Relaxed structures from a DFT study of Sc on Al's site in a stack of amorphous Al2O3 between Mo(110) electrodes with 6.2 more O per nm²

They can include metastable forms and reference structures, such as a clean host or a free molecule. Learned potentials proposed many of the starting structures, and made any amorphous part.

A periodic cell (Al65Mo80O113Sc), relaxed in r2SCAN:
259
Lattice="10.3305 0 0 -0.961 10.8722 0 -0.2995 -0.2662 28.168" pbc="T T T"
Mo 1.654 2.43 0.01
Mo 9.42 2.958 0.025
Mo 6.551 3.814 0.02
Mo 8.84 5.808 0.03
Mo 6.931 1.105 0.112
Mo 4.299 1.659 0.1
Mo 1.104 5.26 0.105
Mo 3.467 9.909 0.058
Mo 0.867 10.59 0.093
Mo 3.619 7.231 0.186
Mo -0.409 9.546 2.125
Mo 7.311 10.152 2.13
Mo 2.988 0.694 2.211
Mo 0.337 1.376 2.248
Mo 7.988 1.998 2.215
Mo 2.727 3.415 2.168
Mo 0.051 4.056 2.249
Mo 7.739 4.764 2.187
Mo 5.114 5.423 2.243
Mo 2.477 6.119 2.216
Mo -0.179 6.86 2.225
Mo 7.498 7.501 2.168
Mo 4.886 8.15 2.195
Mo 4.666 10.805 2.249
Mo 5.363 2.701 2.253
Mo 2.198 8.856 2.272
Mo 9.45 0.349 4.413
Mo 1.536 2.382 4.449
Mo 3.939 4.421 4.438
Mo 1.284 5.124 4.443
Mo 6.338 6.464 4.408
Mo 3.694 7.151 4.449
Mo 1.045 7.835 4.404
Mo 8.714 8.526 4.427
Mo 0.801 10.537 4.446
Mo 6.855 1.017 4.468
Mo 4.186 1.694 4.458
Mo 9.214 3.086 4.453
Mo 6.585 3.718 4.457
Mo 8.96 5.791 4.457
Mo 6.094 9.191 4.457
Mo 3.474 9.86 4.457
Mo 2.731 3.377 6.645
Mo 5.112 5.402 6.628
Mo 2.487 6.089 6.638
Mo 7.529 7.525 6.621
Mo -0.396 9.543 6.594
Mo 3.009 0.653 6.709
Mo 0.329 1.367 6.669
Mo 8.027 1.998 6.715
Mo 5.419 2.667 6.68
Mo 0.071 4.068 6.697
Mo 7.748 4.757 6.664
Mo -0.182 6.806 6.683
Mo 4.918 8.112 6.697
Mo 2.275 8.817 6.68
Mo 7.292 10.207 6.751
Mo 4.708 10.797 6.79
Mo 8.868 5.896 8.733
Mo 1.072 7.933 8.735
Mo 3.985 4.246 8.833
Mo 1.376 5.087 8.835
Mo 6.217 6.208 8.794
Mo 9.684 0.385 8.88
Mo 4.222 1.611 8.853
Mo 1.603 2.326 8.899
Mo 9.246 3.245 8.89
Mo 6.672 3.575 8.923
Mo 8.86 8.642 8.87
Mo 0.919 10.504 8.87
Mo 3.669 7.098 9.016
Mo 6.123 8.833 8.956
Mo 3.593 9.702 8.964
Mo 6.889 1.068 9.162
O -0.315 4.868 10.081
O 1.935 6.678 10.141
O 7.485 7.455 10.072
O 2.651 1.078 10.214
O 2.345 3.836 10.242
O 4.621 5.69 10.229
O 7.074 10.399 10.179
O 5.045 0.36 10.275
O -0.025 2.127 10.287
O 4.551 8.496 10.525
O 6.511 4.201 10.96
Sc 0.202 6.671 11.287
O 7.269 1.489 11.543
Al 3.754 0.448 11.625
Al 5.267 5.158 11.837
Al 2.718 3.312 11.853
Al 7.5 7.295 11.858
Al 8.137 -0.014 11.952
Al -0.102 2.228 12.059
Al 7.291 3.115 12.094
O 4.016 2.15 12.152
O 8.783 6.21 12.22
O 0.421 8.453 12.194
O 9.859 0.506 12.307
O 5.843 6.794 12.319
Al 4.584 8.175 12.404
O 7.82 8.963 12.36
O 1.368 10.663 12.542
O 8.983 3.404 12.555
O 3.641 4.67 12.645
Al -0.301 10.029 12.646
O 3.712 9.955 12.633
O 0.861 5.519 12.783
O 3.015 7.384 12.755
O 1.389 2.777 12.898
Al 2.03 8.954 12.899
O 6.051 3.86 13.332
Al 9.527 4.942 13.399
Al 2.461 5.835 13.438
Al 4.667 2.701 13.699
O 6.574 10.633 13.695
Al 7.717 9.346 14.112
Al 4.784 10.484 14.125
O 5.068 8.611 14.166
O 5.574 1.387 14.322
O -0.867 9.684 14.351
O 8.137 5.37 14.488
O 1.713 8.707 14.596
Al 1.707 3.253 14.776
O 0.05 4.108 14.832
O 3.351 2.525 14.881
Al 6.747 4.352 14.948
O 2.242 5.12 15.058
O 7.402 7.961 15.1
O 7.963 3.058 15.448
O -0.199 6.99 15.458
Al 0.139 8.763 15.53
Al 8.398 6.617 15.641
O 3.692 10.507 15.608
O 5.855 5.871 15.669
Al 5.603 7.727 15.667
Al 2.822 9.063 15.925
Al 4.664 1.507 15.988
O 5.534 3.403 16.11
Al 0.787 5.608 16.128
O 0.939 2.337 16.231
Al 9.58 3.195 16.265
O 3.883 7.737 16.361
Al 7.092 2.653 16.938
O 1.36 9.333 16.857
O 6.319 9.144 17.03
O 9.204 9.155 17.035
O 6.146 1.154 17.109
O -0.46 4.742 17.174
Al 5.552 4.98 17.247
O 8.083 6.684 17.359
O 3.46 1.405 17.481
O 1.697 6.433 17.456
O 8.751 2.153 17.608
Al 1.724 1.742 17.676
Al 7.766 8.384 17.707
O 7.102 4.26 17.814
Al 3.549 6.722 17.785
O 3.843 4.845 17.925
Al 5.675 10.528 17.918
O 5.41 6.663 18.125
Al 0.195 9.604 18.069
Al 8.662 5.267 18.511
O 1.137 0.367 18.645
O 4.162 9.939 18.595
Al 4.143 0.519 18.86
O 1.663 3.011 18.94
Al 1.11 6.846 19.089
O 7.55 0.345 19.31
Al 8.471 1.963 19.339
Al 2.952 4.189 19.263
O 2.945 7.604 19.285
O -0.541 6.383 19.511
O 7.56 8.227 19.507
O 0.312 8.569 19.463
Al 6.257 6.882 19.64
O 9.242 3.806 19.722
O 7.44 5.669 19.924
O 2.155 10.375 19.913
O 5.094 1.371 19.993
O 2.03 5.505 20.049
Al 0.428 3.082 20.206
Al 3.369 9.121 20.165
O 9.967 1.452 20.345
O 7.145 2.751 20.299
Al 9.162 7.889 20.397
Al 1.485 -0.095 20.482
O 3.788 3.532 20.666
Al 6.469 0.412 20.803
O 4.912 6.65 20.764
Al 7.726 4.31 20.952
Al 3.144 6.568 20.983
Al 5.439 2.817 21.056
O 4.75 9.658 21.16
O -0.851 9.838 21.297
O 2.598 8.118 21.689
O 1.985 0.847 21.842
O 1.093 3.562 21.808
Al 9.488 0.5 21.853
O 6.097 4.394 21.879
O 6.913 10.582 21.937
O 6.025 1.537 22.223
Al 2.88 3.81 22.226
O 9.071 7.546 22.191
O 8.861 4.722 22.293
O 3.433 5.501 22.428
Al 5.309 5.923 22.431
O 8.906 2.125 22.466
Al 5.871 9.2 22.457
O 6.27 7.494 22.673
Al -0.372 3.477 22.839
Al -0.99 9.164 23.135
Al 3.007 0.898 23.22
Al 7.368 1.938 23.238
O 3.672 2.593 23.23
Al 8.921 6.152 23.291
Al 2.211 8.553 23.349
O -0.138 0.137 23.497
O 2.843 10.186 23.665
O 0.513 8.58 23.877
O 5.35 9.225 24.166
O 7.104 3.311 24.31
O 0.036 5.792 24.283
O 5.152 5.901 24.322
O 7.93 8.992 24.33
O 0.144 3.031 24.418
O 7.609 6.147 24.444
O 7.383 0.848 24.617
O 2.517 7.31 24.602
Al 6.606 7.698 24.554
Al 0.485 1.271 24.75
O 2.213 1.317 24.767
O 2.57 4.326 24.866
Al 4.143 10.28 24.948
Al 3.496 5.867 25.04
Al 6.46 4.809 25.057
Al 3.547 2.677 25.166
Al 0.7 7.269 25.207
Al 7.545 10.514 25.24
O 4.85 1.146 25.289
Al 0.831 4.459 25.358
Al 6.307 2.154 25.496
O 5.13 3.578 25.735
O 9.916 0.438 26.002
O 6.598 7.738 26.446
O 1.203 5.975 26.452
O -0.348 8.091 26.462
O 4.153 9.455 26.493
O 7.049 4.987 26.807
O 4.077 5.89 26.752
O 7.325 2.308 26.941
O 0.375 3.477 26.854
O 6.784 10.405 26.906
O 2.993 2.635 26.959
Mo 8.403 7.923 27.882
Mo 5.902 6.361 27.962
Mo 5.701 8.928 27.973
Mo 9.4 0.251 28.078
Mo 3.848 4.237 28.14
Mo 0.712 7.522 28.163

A periodic cell (Al65Mo80O113Sc), relaxed in r2SCAN:
259
Lattice="10.3305 0 0 -0.961 10.8722 0 -0.2995 -0.2662 28.168" pbc="T T T"
Mo 1.664 2.43 0.006
Mo 9.426 2.95 0.019
Mo 6.565 3.81 0.027
Mo 8.841 5.807 0.014
Mo 6.943 1.095 0.115
Mo 4.305 1.662 0.095
Mo 1.11 5.258 0.099
Mo 3.467 9.908 0.055
Mo 0.876 10.588 0.091
Mo 3.623 7.223 0.181
Mo -0.401 9.545 2.122
Mo 7.321 10.151 2.134
Mo 2.994 0.694 2.215
Mo 0.342 1.372 2.248
Mo 7.999 1.996 2.213
Mo 2.733 3.409 2.158
Mo 0.061 4.057 2.245
Mo 7.746 4.763 2.185
Mo 5.122 5.425 2.243
Mo 2.488 6.123 2.214
Mo -0.168 6.86 2.219
Mo 7.511 7.499 2.163
Mo 4.896 8.151 2.189
Mo 4.673 10.807 2.246
Mo 5.369 2.698 2.251
Mo 2.207 8.855 2.27
Mo 9.466 0.348 4.418
Mo 3.951 4.426 4.439
Mo 1.293 5.12 4.435
Mo 6.349 6.472 4.406
Mo 1.058 7.835 4.398
Mo 8.727 8.53 4.42
Mo 6.113 9.196 4.448
Mo 6.858 1.019 4.472
Mo 4.192 1.698 4.456
Mo 1.546 2.386 4.456
Mo 9.223 3.08 4.452
Mo 6.597 3.719 4.451
Mo 8.979 5.795 4.456
Mo 3.702 7.155 4.456
Mo 3.481 9.862 4.46
Mo 0.812 10.537 4.459
Mo 2.729 3.378 6.638
Mo 7.762 4.75 6.649
Mo 5.133 5.4 6.611
Mo 2.507 6.099 6.636
Mo 7.548 7.521 6.622
Mo -0.357 9.525 6.619
Mo 3.024 0.647 6.736
Mo 0.329 1.37 6.681
Mo 8.036 2.012 6.717
Mo 5.42 2.675 6.684
Mo 0.087 4.078 6.699
Mo -0.163 6.793 6.652
Mo 4.93 8.12 6.708
Mo 2.279 8.811 6.696
Mo 7.315 10.207 6.739
Mo 5.692 -0.058 6.775
Mo 8.919 5.886 8.731
Mo 3.943 4.301 8.809
Mo 1.349 5.165 8.84
Mo 6.289 6.245 8.759
Mo 1.252 7.857 8.843
Mo 8.932 8.569 8.815
Mo 9.626 0.289 8.906
Mo 4.216 1.62 8.853
Mo 1.576 2.321 8.872
Mo 9.234 3.229 8.894
Mo 6.673 3.597 8.932
Mo 3.78 7.086 8.944
Mo 0.867 10.534 8.916
Mo 6.206 8.918 8.954
Mo 3.629 9.663 8.977
Mo 6.853 1.104 9.154
O -0.286 4.859 10.089
O 7.503 7.484 10.075
O 2.631 1.143 10.207
O 2.311 3.877 10.217
O 4.635 5.709 10.207
O 1.97 9.382 10.232
O 7.008 10.469 10.215
O 5.047 0.377 10.26
O -0.043 2.103 10.277
O 4.618 8.475 10.485
O 6.501 4.207 10.96
Sc 0.124 6.68 11.293
Al 3.692 0.388 11.581
O 7.21 1.498 11.605
Al 2.701 3.276 11.806
Al 5.242 5.151 11.823
Al 7.456 7.307 11.857
Al 8.079 0.002 11.997
Al -0.13 2.228 12.048
O 3.985 2.109 12.128
Al 7.261 3.124 12.109
O 8.737 6.203 12.204
O 0.297 8.457 12.192
O 9.805 0.519 12.335
O 5.808 6.783 12.315
Al 4.542 8.165 12.366
O 7.74 8.973 12.367
O 8.962 3.411 12.537
O 3.609 4.653 12.601
O 2.947 7.357 12.62
O 3.674 9.931 12.594
O 1.314 10.681 12.581
Al -0.345 10.057 12.675
O 0.822 5.524 12.754
Al 1.963 8.94 12.783
O 1.366 2.782 12.87
O 6.007 3.847 13.328
Al 9.5 4.933 13.392
Al 2.43 5.823 13.395
Al 4.631 2.663 13.667
O 6.523 10.616 13.737
O 4.991 8.574 14.145
Al 7.674 9.334 14.124
Al 4.727 10.46 14.108
O 5.536 1.365 14.316
O -0.914 9.676 14.361
O 8.101 5.346 14.47
O 1.689 8.653 14.515
Al 1.687 3.241 14.749
O 0.028 4.095 14.816
O 3.326 2.517 14.864
Al 6.711 4.326 14.942
O 2.215 5.116 15.02
O 7.355 7.927 15.075
O 7.938 3.037 15.436
O -0.235 6.958 15.43
Al 0.121 8.725 15.484
Al 8.36 6.592 15.627
Al 5.565 7.695 15.642
O 3.646 10.481 15.59
O 5.826 5.842 15.663
Al 2.791 9.018 15.851
Al 4.639 1.488 15.974
O 5.511 3.375 16.113
Al 0.762 5.587 16.108
O 0.92 2.324 16.213
Al 9.558 3.173 16.251
O 3.852 7.707 16.343
O 1.332 9.286 16.798
Al 7.07 2.626 16.929
O 6.297 9.115 17.015
O 9.178 9.117 17.019
O 6.124 1.124 17.096
O -0.482 4.72 17.16
Al 5.53 4.952 17.244
O 8.055 6.656 17.346
O 1.672 6.407 17.441
O 3.442 1.384 17.468
O 8.732 2.13 17.595
Al 1.706 1.72 17.657
Al 7.743 8.356 17.698
O 7.081 4.232 17.81
Al 3.525 6.7 17.771
O 3.817 4.821 17.912
Al 5.662 10.501 17.905
Al 0.182 9.573 18.028
O 5.385 6.637 18.118
Al 8.643 5.244 18.5
O 1.125 0.335 18.615
O 4.154 9.916 18.592
Al 4.136 0.5 18.844
O 1.647 2.984 18.93
Al 1.092 6.825 19.076
O 7.535 0.323 19.297
Al 8.456 1.94 19.328
Al 2.933 4.165 19.253
O 2.924 7.582 19.273
O 0.298 8.557 19.442
O -0.561 6.369 19.499
O 7.541 8.203 19.498
Al 6.239 6.858 19.63
O 9.23 3.783 19.713
O 7.422 5.643 19.915
O 2.145 10.355 19.895
O 5.08 1.352 19.986
O 2.012 5.483 20.04
Al 3.359 9.101 20.15
Al 0.414 3.054 20.196
O 9.955 1.423 20.33
O 7.136 2.724 20.3
Al 9.147 7.878 20.386
Al 1.47 -0.134 20.456
O 3.775 3.515 20.655
Al 6.456 0.392 20.793
O 4.896 6.632 20.756
Al 7.714 4.288 20.946
Al 3.127 6.548 20.972
Al 5.424 2.795 21.053
O 4.737 9.639 21.153
O -0.869 9.809 21.285
O 2.586 8.1 21.679
Al 9.482 0.475 21.842
O 1.965 0.802 21.829
O 1.082 3.534 21.799
O 6.083 4.374 21.874
O 6.901 10.564 21.931
O 6.012 1.514 22.22
Al 2.869 3.793 22.214
O 9.064 7.524 22.181
O 8.852 4.7 22.286
O 3.42 5.482 22.42
Al 5.296 5.907 22.419
Al 5.86 9.18 22.447
O 8.903 2.099 22.459
O 6.264 7.475 22.659
Al -0.381 3.454 22.833
Al -1 9.14 23.127
Al 2.991 0.876 23.203
Al 7.363 1.909 23.228
O 3.659 2.569 23.212
Al 8.915 6.131 23.282
Al 2.207 8.538 23.339
O -0.15 0.112 23.492
O 2.838 10.172 23.659
O 0.508 8.562 23.866
O 5.339 9.2 24.157
O 7.112 3.289 24.3
O 0.031 5.776 24.278
O 5.147 5.894 24.313
O 7.921 8.97 24.326
O 0.14 3.013 24.413
O 7.603 6.128 24.435
Al 6.594 7.677 24.542
O 7.374 0.824 24.614
O 2.514 7.297 24.594
Al 0.481 1.251 24.74
O 2.208 1.299 24.757
O 2.567 4.311 24.856
Al 4.141 10.268 24.94
Al 6.455 4.788 25.041
Al 3.492 5.853 25.032
Al 3.546 2.661 25.151
Al 0.698 7.255 25.195
Al 7.545 10.495 25.234
O 4.847 1.131 25.293
Al 0.828 4.444 25.348
Al 6.306 2.14 25.488
O 5.126 3.566 25.701
O 9.917 0.423 25.998
O 1.207 5.965 26.442
O 6.594 7.727 26.44
O -0.343 8.083 26.452
O 4.155 9.451 26.492
O 4.079 5.88 26.745
O 7.045 4.974 26.797
O 7.322 2.299 26.937
O 0.377 3.471 26.851
O 6.791 10.392 26.907
O 2.998 2.631 26.95
Mo 8.403 7.905 27.865
Mo 5.9 6.351 27.952
Mo 5.697 8.919 27.969
Mo 9.405 0.246 28.074
Mo 3.856 4.229 28.139
Mo 0.716 7.518 28.152

A periodic cell (Al65Mo80O113Sc), relaxed in r2SCAN:
259
Lattice="10.3305 0 0 -0.961 10.8722 0 -0.2995 -0.2662 28.168" pbc="T T T"
Mo 1.657 2.412 -0.002
Mo 9.424 2.942 0.014
Mo 6.555 3.797 0.017
Mo 8.84 5.791 0.017
Mo 6.933 1.088 0.106
Mo 4.301 1.643 0.091
Mo 1.107 5.242 0.091
Mo 3.469 9.892 0.052
Mo 0.869 10.574 0.086
Mo 3.619 7.211 0.175
Mo -0.402 9.526 2.121
Mo 7.321 10.133 2.123
Mo 2.992 0.678 2.201
Mo 0.344 1.358 2.241
Mo 7.996 1.974 2.208
Mo 5.369 2.683 2.246
Mo 2.732 3.401 2.158
Mo 0.057 4.038 2.24
Mo 7.748 4.744 2.178
Mo 5.121 5.409 2.233
Mo 2.48 6.106 2.208
Mo -0.172 6.844 2.211
Mo 7.505 7.484 2.164
Mo 4.895 8.13 2.185
Mo 4.673 10.785 2.241
Mo 2.204 8.839 2.265
Mo 9.466 0.322 4.41
Mo 4.195 1.675 4.443
Mo 1.543 2.366 4.442
Mo 9.221 3.068 4.442
Mo 6.592 3.7 4.441
Mo 3.942 4.407 4.423
Mo 1.286 5.108 4.438
Mo 8.967 5.772 4.447
Mo 6.349 6.444 4.395
Mo 3.705 7.136 4.44
Mo 1.054 7.814 4.405
Mo 8.727 8.507 4.423
Mo 3.484 9.84 4.441
Mo 0.81 10.516 4.443
Mo 6.869 0.993 4.46
Mo 6.106 9.172 4.457
Mo 2.732 3.359 6.637
Mo 7.75 4.731 6.647
Mo 5.108 5.38 6.611
Mo 2.499 6.07 6.628
Mo 7.547 7.507 6.628
Mo -0.386 9.518 6.612
Mo 3.02 0.633 6.697
Mo 0.338 1.349 6.659
Mo 8.041 1.98 6.696
Mo 5.413 2.656 6.653
Mo 0.078 4.056 6.688
Mo -0.183 6.798 6.681
Mo 4.941 8.083 6.693
Mo 2.303 8.803 6.671
Mo 7.338 10.157 6.75
Mo 4.73 10.793 6.779
Mo 8.822 5.858 8.696
Mo 1.112 7.918 8.698
Mo 4.214 1.617 8.827
Mo 3.993 4.221 8.84
Mo 1.397 5.092 8.823
Mo 6.205 6.154 8.768
Mo 0.952 10.511 8.844
Mo 9.671 0.347 8.884
Mo 1.599 2.311 8.882
Mo 9.235 3.231 8.869
Mo 6.686 3.529 8.929
Mo 6.185 8.857 8.944
Mo 3.624 9.663 8.945
Mo 6.86 0.966 9.015
Mo 3.692 7.092 9.036
Mo 8.961 8.676 9.075
O 7.465 7.373 10.003
O -0.321 4.852 10.075
O 5.061 0.348 10.228
O 2.634 1.07 10.234
O 2.33 3.819 10.234
O 4.631 5.657 10.235
O 1.927 6.693 10.169
O 7.043 10.489 10.187
O -0.051 2.098 10.273
O 4.634 8.498 10.55
O 6.486 4.089 10.957
Sc 0.091 6.571 11.155
O -0.864 8.472 11.302
Al 3.787 0.381 11.533
O 7.148 1.449 11.757
Al 2.693 3.243 11.828
Al 5.285 5.091 11.831
Al 7.594 7.319 11.783
Al 8.017 -0.023 12.015
Al -0.15 2.16 12.045
O 9.818 0.409 12.25
O 3.939 2.042 12.199
Al 7.276 3.086 12.154
O 8.745 6.113 12.227
O 1.346 10.108 12.183
O 5.947 6.658 12.32
Al -0.413 9.842 12.331
Al 4.907 8.129 12.399
O 7.078 8.933 12.376
O 8.984 3.37 12.566
O 3.617 4.609 12.615
O 3.795 10.122 12.706
O 0.848 5.659 12.796
O 3.192 7.398 12.754
O 1.349 2.733 12.879
Al 2.432 8.989 13.02
O 6.01 3.853 13.345
Al 9.516 4.934 13.401
Al 2.494 5.843 13.395
Al 4.635 2.671 13.695
O 6.655 10.739 13.917
O -0.914 9.375 14.042
Al 7.585 9.273 14.102
O 5.086 8.643 14.213
Al 4.857 10.556 14.219
O 5.575 1.436 14.41
O 8.123 5.34 14.508
O 1.715 8.664 14.541
Al 1.69 3.25 14.758
O 0.047 4.107 14.821
O 3.321 2.515 14.885
Al 6.713 4.345 14.958
O 2.242 5.115 15.02
O 7.381 7.918 15.152
O -0.207 6.957 15.445
Al 0.091 8.721 15.422
O 7.934 3.05 15.456
O 3.653 10.511 15.619
O 5.822 5.854 15.682
Al 8.393 6.576 15.66
Al 5.58 7.713 15.715
Al 2.796 9.06 15.942
Al 4.642 1.543 16.023
Al 0.788 5.587 16.108
O 0.915 2.327 16.213
O 5.505 3.399 16.157
Al 9.556 3.186 16.257
O 3.845 7.729 16.366
O 1.284 9.339 16.761
O 9.148 9.183 16.918
Al 7.076 2.645 16.952
O 6.275 9.129 17.04
O 6.12 1.15 17.139
O -0.47 4.732 17.164
Al 5.538 4.966 17.263
O 1.682 6.415 17.442
O 8.096 6.678 17.377
O 3.436 1.412 17.494
O 8.737 2.14 17.609
Al 1.697 1.744 17.664
Al 7.748 8.381 17.671
O 7.099 4.259 17.822
Al 3.528 6.705 17.788
O 3.829 4.838 17.939
Al 5.65 10.519 17.932
Al 0.132 9.606 17.988
O 5.396 6.665 18.113
Al 8.656 5.255 18.521
O 1.103 0.355 18.6
O 4.13 9.93 18.593
Al 4.118 0.514 18.867
O 1.642 3.002 18.937
Al 1.087 6.836 19.072
O 7.534 0.332 19.316
Al 8.455 1.953 19.341
Al 2.934 4.174 19.269
O 2.915 7.599 19.274
O 0.258 8.556 19.366
O -0.547 6.36 19.537
O 7.551 8.228 19.48
Al 6.247 6.883 19.632
O 9.226 3.784 19.721
O 7.424 5.666 19.928
O 2.115 10.359 19.895
O 5.069 1.349 20.012
O 2.014 5.496 20.039
Al 0.414 3.069 20.209
Al 3.337 9.113 20.163
O 9.967 1.425 20.334
O 7.122 2.74 20.293
Al 1.445 -0.089 20.446
Al 9.148 7.891 20.38
O 3.768 3.517 20.668
O 4.893 6.641 20.748
Al 6.454 0.395 20.809
Al 7.7 4.299 20.951
Al 3.124 6.556 20.975
Al 5.417 2.799 21.07
O 4.73 9.642 21.154
O -0.861 9.808 21.266
O 2.573 8.106 21.677
Al 9.48 0.473 21.843
O 1.96 0.834 21.818
O 1.078 3.552 21.808
O 6.075 4.38 21.879
O 6.903 10.556 21.93
O 6.024 1.519 22.226
Al 2.864 3.8 22.233
O 9.056 7.532 22.177
O 8.841 4.701 22.286
O 3.42 5.493 22.419
Al 5.292 5.914 22.42
Al 5.856 9.18 22.449
O 8.903 2.1 22.45
O 6.26 7.477 22.655
Al -0.388 3.461 22.837
Al -1.004 9.138 23.128
Al 2.985 0.878 23.196
Al 7.371 1.915 23.236
O 3.667 2.565 23.207
Al 8.911 6.135 23.276
Al 2.197 8.536 23.342
O -0.138 0.107 23.477
O 2.827 10.17 23.651
O 0.499 8.554 23.867
O 5.331 9.2 24.153
O 7.116 3.291 24.303
O 0.027 5.766 24.265
O 5.146 5.897 24.313
O 7.913 8.972 24.32
O 0.131 3.004 24.411
O 7.601 6.129 24.43
Al 6.589 7.674 24.544
O 7.378 0.823 24.612
O 2.509 7.291 24.59
Al 0.476 1.244 24.738
O 2.204 1.299 24.748
O 2.563 4.303 24.833
Al 4.128 10.26 24.939
Al 6.454 4.788 25.041
Al 3.487 5.848 25.032
Al 3.546 2.652 25.15
Al 0.692 7.242 25.195
Al 7.533 10.487 25.241
O 4.845 1.125 25.284
Al 0.826 4.434 25.343
Al 6.302 2.136 25.487
O 5.123 3.56 25.693
O 9.911 0.409 25.988
O 1.203 5.947 26.431
O 6.593 7.72 26.436
O -0.351 8.065 26.45
O 4.148 9.435 26.484
O 4.071 5.863 26.742
O 0.377 3.457 26.843
O 7.041 4.966 26.793
O 7.32 2.291 26.932
O 2.996 2.618 26.944
O 6.779 10.386 26.904
Mo 5.898 6.34 27.949
Mo 8.404 7.9 27.871
Mo 5.695 8.906 27.965
Mo 9.401 0.231 28.073
Mo 3.848 4.214 28.139
Mo 0.714 7.505 28.152
